First-principles data

vdW-DF-cx gives the neutral V_Ba defect (3-fold site) in Ag1 Ba2 Sr1 [R3m, #160] (28-atom host supercell, chemical potentials taken from the elemental phases) (remark: doubtful: it includes the strain energy of another functional's geometry) a formation energy of 1.55 eV.
GGA-PBEsol gives the (110) surface of Zr2Ti2CrN5 [I4mm] (6.6 Å film) (remark: not the ground state) a work function of 2.82 eV.
HSE gives Ag3 Al2 Au3 (10-10) [P-62m, #189] (18.8 Å slab) a calculated band gap of 0.00 eV.
vdW-DF2 gives a 2D sheet of Hf2 S8 Ti1 Zr1 [Pm, #6] (1-layer slab) an electron affinity of 5.64 eV.
PET-MAD-S 1.6 (machine-learned potential) gives I substituting for Se (site 2 of 4) in Ta2WSe4Te2 [P3m1] (1 in 16) (remark: doubtful: it includes the strain energy of another functional's geometry) a substitution energy of 0.53 eV.
HSE predicts that the Cl_O defect (site 5 of 7) in O14 P4 Sr1 V2 [P-1, #2] (1 in every 28 substituted) has a calculated gap between filled and empty levels of 1.400 eV, a net spin moment of the cell of 9 μB and a largest spin moment on one atom of 2.357 μB.
r²SCAN predicts that Hf1 Mo1 N6 Nb4 [R3, #146] has a density of states within about 0.4 eV of the Fermi level of 0.190 states/eV per atom.
HSE12 predicts that the (100) surface of Nb8Sn [I4/mmm] (9.8 Å film) (remark: doubtful: it includes the strain energy of another functional's geometry) has a surface energy of 2.76 J/m².